Relaxed structures from a DFT study of the reaction SiH3N(CH3)2* → SiH2N(CH3)2* + H* on Ru/Si-terminated CsCl-type RuSi(110) precovered with 2.1 tmm per nm²

They can include metastable forms and reference structures, such as a clean host or a free molecule. Learned potentials proposed many of the starting structures, and made any amorphous part.

A slab (C8H12Ru32Si32), relaxed in rev-vdW-DF2 with the first 32 atoms held:
84
Lattice="10.1525 0 0 -3.3842 9.5719 0 0 0 25" pbc="T T F"
Ru 0.846 1.196 6
Si 3.384 1.196 6
Ru 5.922 1.196 6
Si 8.46 1.196 6
Si 0 3.59 6
Ru 2.538 3.59 6
Si 5.076 3.59 6
Ru 7.614 3.59 6
Ru -0.846 5.982 6
Si 1.692 5.982 6
Ru 4.23 5.982 6
Si 6.768 5.982 6
Si -1.692 8.375 6
Ru 0.846 8.375 6
Si 3.384 8.375 6
Ru 5.922 8.375 6
Si 0 0 8.072
Ru 2.538 0 8.072
Si 5.076 0 8.072
Ru 7.614 0 8.072
Ru -0.846 2.393 8.072
Si 1.692 2.393 8.072
Ru 4.23 2.393 8.072
Si 6.768 2.393 8.072
Si -1.692 4.786 8.072
Ru 0.846 4.786 8.072
Si 3.384 4.786 8.072
Ru 5.922 4.786 8.072
Ru -2.538 7.179 8.072
Si 0 7.179 8.072
Ru 2.538 7.179 8.072
Si 5.076 7.179 8.072
Ru 0.88 1.185 10.082
Ru 5.888 1.207 10.082
Ru 2.568 3.574 10.098
Ru 7.593 3.618 10.081
Ru -0.87 6.005 10.099
Ru 4.255 5.959 10.099
Ru 5.945 8.347 10.083
Ru 0.816 8.391 10.1
Si 3.384 1.196 10.213
Si 8.46 1.197 10.165
Si 0.002 3.593 10.161
Si 5.093 3.578 10.231
Si 1.692 5.982 10.174
Si 6.769 5.982 10.213
Si -1.707 8.386 10.231
Si 3.381 8.371 10.162
Ru -0.834 2.413 12.081
Ru 0.846 4.785 12.117
Ru 2.538 7.178 12.117
Ru 4.216 9.553 12.08
Si 5.073 0.003 12.231
Si 1.694 2.39 12.231
Ru 4.231 2.405 12.214
Si 3.343 4.814 12.199
Ru 5.911 4.78 12.216
Si 8.456 4.785 12.231
Ru -2.525 7.182 12.215
Si 0.041 7.15 12.2
Si 5.08 7.177 12.23
Ru -0.849 9.56 12.216
Si 10.07 0.058 12.536
Si 6.851 2.333 12.545
C 10.075 0.044 14.51
C 6.832 2.337 14.519
C 4.345 2.566 14.466
C 5.628 3.193 14.542
C 5.8 4.611 14.468
C -2.418 7.348 14.467
C -2.254 8.766 14.54
C -0.974 9.401 14.468
H 3.495 3.183 14.776
H 4.938 5.21 14.781
H -1.553 6.753 14.78
H -0.123 8.789 14.784
H 2.431 0.849 14.855
H 0.067 1.051 14.918
H 6.677 1.328 14.92
H 4.318 1.546 14.853
H 7.731 2.81 14.93
H 6.754 4.971 14.856
H 6.782 6.984 14.853
H 5.79 9.136 14.91
